[r2SCAN+U shifted to the HSE06 gap] synchysite CaCeC2O6F: refractive index at long wavelengths = 1.64, electronic permittivity = 2.69, refractive index at 589 nm = 1.65, birefringence at long wavelengths = 0.082, birefringence at 589 nm = 0.085, Abbe number = 79
[r2SCAN+rVV10 shifted to the HSE06 gap] NbF4 (space group I4/mmm): refractive index at long wavelengths = 1.71, electronic permittivity = 2.93, refractive index at 589 nm = 1.77, birefringence at long wavelengths = 0.020, birefringence at 589 nm = 0.033, onset of direct absorption at 1 per μm = 3.47 eV
[r2SCAN+rVV10 shifted to the HSE06 gap] YbCsI3 (space group Pnma): refractive index at long wavelengths = 1.83, electronic permittivity = 3.36, refractive index at 589 nm = 1.88, birefringence at long wavelengths = 0.007, birefringence at 589 nm = 0.009, Abbe number = 23
[r2SCAN+rVV10 shifted to the HSE06 gap] AuYSrSe3 (space group P21/m): refractive index at long wavelengths = 2.73, electronic permittivity = 7.46, refractive index at 589 nm = 2.98, birefringence at long wavelengths = 0.131, birefringence at 589 nm = 0.281, onset of direct absorption at 1 per μm = 0.97 eV
[r2SCAN+U shifted to the HSE06 gap] UKCs2Br6 (space group Fm-3m): refractive index at long wavelengths = 1.70, electronic permittivity = 2.90, refractive index at 589 nm = 1.75, onset of direct absorption at 1 per μm = 2.91 eV, calculated onset above band gap = 0.23 eV, onset of direct absorption at 10 per μm = 3.18 eV
[r2SCAN+U shifted to the HSE06 gap] Au2FeCuO6 (space group C2/c): refractive index at long wavelengths = 3.09, electronic permittivity = 9.54, refractive index at 589 nm = 3.69, birefringence at long wavelengths = 0.345, birefringence at 589 nm = 0.438, onset of direct absorption at 1 per μm = 1.32 eV
[r2SCAN+rVV10 shifted to the HSE06 gap] C22H24O8 (space group P-1): refractive index at long wavelengths = 1.73, electronic permittivity = 2.98, refractive index at 589 nm = 1.77, birefringence at long wavelengths = 0.286, birefringence at 589 nm = 0.328, Abbe number = 25
[r2SCAN shifted to the HSE06 gap] TiNa2Se3 (space group P21/m): refractive index at long wavelengths = 2.85, electronic permittivity = 8.12, refractive index at 589 nm = 3.38, birefringence at long wavelengths = 0.568, birefringence at 589 nm = 0.630, onset of direct absorption at 1 per μm = 1.50 eV
[r2SCAN+rVV10 shifted to the HSE06 gap] ordered RaSe0.25S0.75 (space group Cmmm): refractive index at long wavelengths = 2.11, electronic permittivity = 4.43, refractive index at 589 nm = 2.20, birefringence at long wavelengths = 0.001, birefringence at 589 nm = 0.001, Abbe number = 14
[r2SCAN+U shifted to the HSE06 gap] SrCoNbO5 (space group C2/c): refractive index at long wavelengths = 2.14, electronic permittivity = 4.59, refractive index at 589 nm = 2.25, birefringence at long wavelengths = 0.077, birefringence at 589 nm = 0.104, Abbe number = 13
[r2SCAN shifted to the HSE06 gap with spin–orbit coupling] HfMgNa2Te4 (space group P2/m): refractive index at long wavelengths = 3.03, electronic permittivity = 9.16, refractive index at 589 nm = 3.67, birefringence at long wavelengths = 0.688, birefringence at 589 nm = 0.940, onset of direct absorption at 1 per μm = 0.65 eV
[r2SCAN+rVV10 shifted to the HSE06 gap] C13H13ClCuN2O2 (space group P-1): refractive index at long wavelengths = 1.96, electronic permittivity = 3.84, refractive index at 589 nm = 2.17, birefringence at long wavelengths = 0.655, birefringence at 589 nm = 1.010, onset of direct absorption at 1 per μm = 2.41 eV
[r2SCAN shifted to the HSE06 gap] Sn2Mg3O7 (space group Cmc21): refractive index at long wavelengths = 1.84, electronic permittivity = 3.40, refractive index at 589 nm = 1.88, birefringence at long wavelengths = 0.004, birefringence at 589 nm = 0.005, Abbe number = 38
[r2SCAN+rVV10 shifted to the HSE06 gap] Cd3GeBr8 (space group R-3m): refractive index at long wavelengths = 2.10, electronic permittivity = 4.42, refractive index at 589 nm = 2.18, birefringence at long wavelengths = 0.047, birefringence at 589 nm = 0.053, Abbe number = 19
[r2SCAN+rVV10 shifted to the HSE06 gap] Ni2P2Se3S3 (space group P1): refractive index at long wavelengths = 2.80, electronic permittivity = 7.85, refractive index at 589 nm = 3.13, birefringence at long wavelengths = 0.577, birefringence at 589 nm = 0.826, onset of direct absorption at 1 per μm = 2.69 eV
[r2SCAN+rVV10 shifted to the HSE06 gap] RuHfI6 (space group P-31m): refractive index at long wavelengths = 2.40, electronic permittivity = 5.75, refractive index at 589 nm = 2.59, birefringence at long wavelengths = 0.259, birefringence at 589 nm = 0.373, onset of direct absorption at 1 per μm = 2.73 eV